Calculated properties

## tetragonal Ag3CuZn12 [P4/mmm], Hg on the Ag site (site 2 of 2), dopant: Hg, 16.7%
PBEsol results
remark: doubtful: the k-mesh, or the interpolation on it, may be too coarse
density of states within about 0.4 eV of the Fermi energy: 0.298 states/eV per atom

## cubic NbNiCuAl [F-43m]
vdW-DF results
density of states within about 0.4 eV of the Fermi energy: 0.592 states/eV per atom

## PtZn3 [Pm-3m], neutral Pt vacancy, 32-atom cell
LDA results
density of states within about 0.4 eV of the Fermi energy: 0.315 states/eV per atom

## NbVW2 [F-43m]
r²SCAN-L results
density of states within about 0.4 eV of the Fermi energy: 0.901 states/eV per atom

## trigonal MgYZn [P31m]
PBEsol results
density of states within about 0.4 eV of the Fermi energy: 0.741 states/eV per atom

## monoclinic ordered Sn0.2Ge0.8 [C2/m], neutral Ge vacancy (site 4 of 4), supercell size: 30 atoms
optB88-vdW results
density of states within about 0.4 eV of the Fermi energy: 0.240 states/eV per atom

## tetragonal UNCl [P4/nmm]
PBEsol results
remark: doubtful
density of states within about 0.4 eV of the Fermi energy: 1.631 states/eV per atom
DOS spin polarization near EF: 94.29 %

## monoclinic Y4RuIr [C2/c]
SCAN+rVV10 results
density of states within about 0.4 eV of the Fermi energy: 0.760 states/eV per atom

## orthorhombic Sr2Pt3NiAl4 [C222], Hf on the Sr site, site fraction 1/6
HSEsol results
density of states within about 0.4 eV of the Fermi energy: 0.413 states/eV per atom

## Y4Ir3Cu [P4/mmm]
BEEF-vdW results
density of states within about 0.4 eV of the Fermi energy: 0.542 states/eV per atom

## tetragonal Cu4CrSe4 [I-42m]
PBEsol results
density of states within about 0.4 eV of the Fermi energy: 0.440 states/eV per atom
DOS spin polarization near EF: 90.73 %
max. atomic spin moment ms: 2.307 Bohr magnetons

## Ti3TaC2N2 [R-3m], neutral Ta vacancy, 32-atom cell
HSE06 results
density of states within about 0.4 eV of the Fermi energy: 0.247 states/eV per atom